m-HfO2, S-for-O substitution complexed with a H interstitial, net charge +1, at the O lattice position having 3 Hf atoms 2.04 to 2.14 Å away by r2SCAN -> Bader partial charge q on one hafnium atom lying 4.2 Å from the defect center 2.56 e, Bader partial charge q on one oxygen atom lying 4.4 Å from the defect center -1.34 e, Bader partial charge q on one hafnium atom lying 4.4 Å from the defect center 2.64 e, Bader partial charge q on one oxygen atom lying 6.1 Å from the defect center -1.33 e